{"formula": "Mg2SeS", "sg": "Pnma", "xc": "r²SCAN", "density [g/cm³]": 2.70, "energy above competing phases [meV/atom]": 50, "cohesive energy [eV/atom]": 3.75}
{"formula": "cubic Cd₃Cl₂S₂", "sg": "I2₁3", "xc": "r²SCAN", "density [g/cm³]": 4.50, "energy above competing phases [meV/atom]": 80, "cohesive energy [eV/atom]": 2.63}
{"formula": "tetragonal Nb₄Pt₃Ru", "sg": "I4/mmm", "xc": "r²SCAN", "density [g/cm³]": 13.70, "energy above competing phases [meV/atom]": 28, "cohesive energy [eV/atom]": 6.71, "states at Fermi level [per eV per atom]": 0.73}
{"formula": "orthorhombic Cu₅Pt₂₇", "sg": "Cmmm", "xc": "r²SCAN", "density [g/cm³]": 19.62, "energy above competing phases [meV/atom]": 3, "cohesive energy [eV/atom]": 5.50, "states at Fermi level [per eV per atom]": 1.15}
{"formula": "V2W7N10", "sg": "P4/mbm", "xc": "r²SCAN", "density [g/cm³]": 12.30, "cohesive energy [eV/atom]": 6.55, "states at Fermi level [per eV per atom]": 0.218}
{"formula": "orthorhombic GaHSSi", "sg": "Pnma", "xc": "r²SCAN", "density [g/cm³]": 2.97, "energy above competing phases [meV/atom]": 34, "cohesive energy [eV/atom]": 3.56}
{"formula": "orthorhombic ordered WSe₀.₅S₁.₅", "sg": "Cmce", "xc": "r²SCAN", "density [g/cm³]": 7.59, "energy above competing phases [meV/atom]": 0, "cohesive energy [eV/atom]": 5.39}
{"formula": "Ni3Sn2Ir4Te6", "sg": "P-3m1", "xc": "r2SCAN+rVV10", "density [g/cm³]": 10.77, "energy above competing phases [meV/atom]": 110, "cohesive energy [eV/atom]": 4.66, "states at Fermi level [per eV per atom]": 0.60}
{"formula": "SmMgSi", "sg": "Pnma", "xc": "r²SCAN", "density [g/cm³]": 4.99, "energy above competing phases [meV/atom]": 51, "states at Fermi level [per eV per atom]": 0.52}
{"formula": "ScHf2Ge4VSe12", "sg": "C2", "xc": "r2SCAN+rVV10", "density [g/cm³]": 5.74, "cohesive energy [eV/atom]": 4.45, "states at Fermi level [per eV per atom]": 0.137}
{"formula": "rhombohedral B₂InO₆Sc", "sg": "R3̄", "xc": "r²SCAN", "density [g/cm³]": 4.50, "energy above competing phases [meV/atom]": -3, "cohesive energy [eV/atom]": 6.34}
{"formula": "monoclinic As₄Au₂La₂Tb", "sg": "C2/m", "case": "non-spin-polarized", "xc": "r²SCAN", "density [g/cm³]": 8.39, "states at Fermi level [per eV per atom]": 0.281}
{"formula": "trigonal BiPd₅", "sg": "P3̄m1", "xc": "r²SCAN", "density [g/cm³]": 12.52, "energy above competing phases [meV/atom]": 17, "cohesive energy [eV/atom]": 3.97, "states at Fermi level [per eV per atom]": 0.57}
{"formula": "trigonal Be₂₉La₂Si₄", "sg": "P321", "xc": "r²SCAN", "density [g/cm³]": 2.96, "energy above competing phases [meV/atom]": 41, "cohesive energy [eV/atom]": 3.99, "states at Fermi level [per eV per atom]": 0.14}
{"formula": "tetragonal LiNdSi", "sg": "P4/nmm", "xc": "vdW-DF-cx", "density [g/cm³]": 4.73, "energy above competing phases [meV/atom]": 27, "states at Fermi level [per eV per atom]": 0.34}
{"formula": "B2 RuAl", "sg": "Pm-3m", "experimental value": "density 7.87 g/cm³ (CsCl type (B2), theoretical density)", "xc": "r²SCAN", "density [g/cm³]": 8.02, "energy above competing phases [meV/atom]": -74, "cohesive energy [eV/atom]": 5.66, "states at Fermi level [per eV per atom]": 0.77}
{"formula": "monoclinic B₄C₅Ta₆", "sg": "C2/m", "xc": "PBEsol", "density [g/cm³]": 13.14, "energy above competing phases [meV/atom]": 102, "states at Fermi level [per eV per atom]": 0.24}
{"formula": "trigonal Ba₂₆NO₂₆Y", "sg": "P3̄m1", "xc": "r2SCAN0", "density [g/cm³]": 6.05, "energy above competing phases [meV/atom]": 27}
{"formula": "Zn7Ge(SH)16", "sg": "C2", "xc": "r²SCAN", "density [g/cm³]": 2.52, "energy above competing phases [meV/atom]": 37, "cohesive energy [eV/atom]": 2.90}
{"formula": "orthorhombic Bi₂O₁₂PbSc₂Sn", "sg": "Cmm2", "xc": "r2SCAN+rVV10", "density [g/cm³]": 7.37, "energy above competing phases [meV/atom]": 23, "cohesive energy [eV/atom]": 4.98}
{"formula": "trigonal Hf₂LiSe₆Zr", "sg": "P3̄1m", "xc": "r²SCAN", "density [g/cm³]": 6.42, "energy above competing phases [meV/atom]": 4, "cohesive energy [eV/atom]": 5.09, "states at Fermi level [per eV per atom]": 0.34}
{"formula": "orthorhombic ordered Sn₀.₂₅Ge₀.₅Si₀.₂₅", "sg": "Pna2₁", "xc": "r²SCAN", "density [g/cm³]": 4.92, "cohesive energy [eV/atom]": 3.87}
{"formula": "tetragonal Cu₂MgSnTe₄", "sg": "I4̄2m", "xc": "r2SCAN+rVV10", "density [g/cm³]": 5.49, "energy above competing phases [meV/atom]": 28, "cohesive energy [eV/atom]": 3.30}
{"formula": "WTc3", "sg": "P63/mmc", "xc": "r²SCAN", "density [g/cm³]": 13.51, "energy above competing phases [meV/atom]": 141, "cohesive energy [eV/atom]": 6.55, "states at Fermi level [per eV per atom]": 1.16}
{"formula": "AgAlF8", "sg": "C2/m", "case": "no spin", "xc": "r2SCAN+rVV10", "density [g/cm³]": 3.67, "cohesive energy [eV/atom]": 3.39}
{"formula": "rhombohedral CN₃Ti₅", "sg": "R3", "xc": "PBEsol", "density [g/cm³]": 5.19, "energy above competing phases [meV/atom]": 34, "states at Fermi level [per eV per atom]": 0.45}
{"formula": "Na3Cd14RhTe16", "sg": "C2", "xc": "r2SCAN+rVV10", "density [g/cm³]": 5.56, "energy above competing phases [meV/atom]": 94, "cohesive energy [eV/atom]": 2.49}
{"formula": "triclinic Ca₇Mn₈O₄₈Si₁₇", "sg": "P1", "xc": "r2SCAN+U", "density [g/cm³]": 3.51, "energy above competing phases [meV/atom]": 40}
{"formula": "Ba4Sr5Mn8TiO27", "sg": "R-3m", "xc": "r²SCAN", "density [g/cm³]": 5.51, "energy above competing phases [meV/atom]": 54, "cohesive energy [eV/atom]": 5.43}
{"formula": "monoclinic FO₂V", "sg": "P2₁/c", "xc": "r2SCAN+U+rVV10", "density [g/cm³]": 3.69, "energy above competing phases [meV/atom]": -1}
{"formula": "tetragonal NbPd", "sg": "P4/mmm", "xc": "r²SCAN", "density [g/cm³]": 10.28, "cohesive energy [eV/atom]": 5.57, "states at Fermi level [per eV per atom]": 0.792}
{"formula": "cubic Dy₂O₇Ti₂", "sg": "Fd3̄m", "experimental value": "density 6870 kg/m³", "xc": "r²SCAN", "density [g/cm³]": 6.90}